aqueous [Ru(SO4)2(H2O)4]⁻, octahedral, doublet, ligand bound by 2 sulfuryl O; ligand, in any protonation state: sulfate
functional: B3LYP-D4/C-PCM with 12 explicit outer waters
mean bond length from Ru to the ligand's sulfuryl O: 2.024 Å
mean bond length from Ru to water: 2.077 Å
number of hydrogen bonds donated to the outer waters: 3
number of hydrogen bonds accepted from the outer waters: 10

acid dissociation [Ti(C2H4NO2)(OH)3(H2O)] ⇌ [TiO(C2H4NO2)(OH)2(H2O)]⁻ + H⁺ in water, ligand, in any protonation state: glycinate
functional: r²SCAN-D4/SMD//B3LYP-D4 with 12 explicit outer waters
remark: the same calculation in ωB97M-V/SMD missed its lab check; the method's mean absolute error on like measurements is 2.6 log units
pKa at 25 °C: 6.6

single Mo adatom on the Ru(10-10) surface
functional: DFT (PBEsol)
energy change on exchange with a surface atom: -0.137 eV

β-zirconium monosilicide
functional: r²SCAN+SOC + Boltzmann transport
remark: the same calculation in r2SCAN missed its lab check
phonon-limited resistivity at 373 K (along a): 19.7 μΩ cm
phonon-limited resistivity at 373 K (along b): 19.0 μΩ cm
phonon-limited resistivity at 373 K (along c): 14.9 μΩ cm
phonon-limited resistivity at 373 K (averaged over directions): 17.6 μΩ cm

pseudomorphic Mo on bare θ-TaN(0001), ending in Ta, 3 monolayers
functional: r²SCAN+rVV10
remark: the slab's magnetism may be an artefact
work function: 4.41 eV
shortest distance from the first layer to substrate Ta: 2.72 Å
Bader charge per atom of the first layer: -0.14 e
magnitude of the top layer's Hirshfeld spin moment per atom: 0.00 μB
top layer's d-band centre relative to the Fermi level: -0.16 eV

amorphous HfO2 film surface with an areal OH density of 6.7/nm², reaction O-H* + Hf(NMe2)4 → O-Hf(NMe2)3* + HNMe2 (Hf(NMe2)4 = tetrakis(dimethylamido)hafnium) at a full inhibitor layer of butylphosphonic acid (bound by BuPO3H2 + OH* → PC4H10O3* + H2O; 3.3 per nm²), at a gas pressure of 10 Pa, in a 1.19 nm² simulation cell
functional: transition-state theory on optB88-vdW//r²SCAN+rVV10
remark: not checked against measurements; from a constrained structure, not a true saddle; one patch of a glass that a learned potential made; with estimated vibrations
log10 of the rate constant of the reaction from the adsorbed state in s⁻¹ (250 °C): -13.6

pair of neutral Tc and Ta atoms in vacuum, positive sign corresponds to δ+ on Ta, lowest electronic state obtained
functional: scalar-relativistic r²SCAN
dipole moment (1.4 Å apart): -0.34 D
dipole moment (1.5 Å apart): -0.79 D
dipole moment (1.6 Å apart): -1.23 D
dipole moment (1.8 Å apart): -1.06 D
dipole moment (2 Å apart): -0.39 D

low-density amorphous structure of InGaZnO4 at 5.53 grams per cubic centimetre, hydroxyl's O at interstitial H (charge -1; with two electrons trapped on metals)
functional: r²SCAN ΔSCF
remark: a learned potential made the glass; without the cell's charged background, about 0.2 eV higher per unit of positive charge; some sites may ionize in a larger cell; some sites aren't minima in HSE06; most sites include a lasting rearrangement of the glass; most sites are probably less stable than at charge +1
core-level O 1s binding-energy shift (relative to its element's mean in the defect-free film, mean over the 4 sites where it's bonded to 1 In and 1 Ga): 1.30 eV
core-level O 1s binding-energy shift (relative to its element's mean in the defect-free film, mean over the 3 sites where it's bonded to 1 In, 1 Ga and 1 Zn): 1.66 eV
core-level O 1s binding-energy shift (relative to its element's mean in the defect-free film, mean over the 3 sites where it's bonded to 1 In and 1 Zn): 0.61 eV

HCl adsorbate on a clean TiC(100) substrate, coverage 0.82 per nm², reacted: split into Cl (on Ti) and H (on C), 1 Cl-H bond opened
functional: rev-vdW-DF2
shortest bond from adsorbate Cl to surface Ti: 2.54 Å

clean Cu(111) surface, reaction [C2H3O2]* + Ru(dmbd)(CO)3 → [C2H3O2]Ru(dmbd)(CO)2* + CO (Ru(dmbd)(CO)3 = tricarbonyl(2,3-dimethylbutadiene)ruthenium) at a full inhibitor layer of acetic acid (bound by AcOH → C2H3O2* + ½ H2; 6.7 per nm²), at a gas pressure of 10 Pa, in a 1.48 nm² simulation cell
functional: transition-state theory on r²SCAN+rVV10
remark: not checked against measurements; an unconfirmed saddle; with estimated vibrations
Arrhenius activation energy of the reaction from the adsorbed state (250 °C): 2.01 eV
log10 of the prefactor of the reaction from the adsorbed state in s⁻¹ (250 °C): 11.1
log10 of the rate constant of the reaction from the adsorbed state in s⁻¹ (250 °C): -8.3
log10 of the reverse rate constant in s⁻¹ (250 °C): 8.7
log10 of the reaction probability per collision (250 °C): -23.6

gaseous Hf(vinyl)Cl3⁺, doublet, cation of: trichloro(vinyl)hafnium
functional: ωB97X-D3(BJ)
zero-point energy: 1.160 eV

gaseous Ir(C5Me5)(CO)2, name: dicarbonyl(pentamethylcyclopentadienyl)iridium
functional: ωB97M-V//ωB97X-D3(BJ)
remark: not checked against measurements; the ion is at best metastable; a dipole-bound anion wouldn't show in this basis
adiabatic electron affinity: -0.09 eV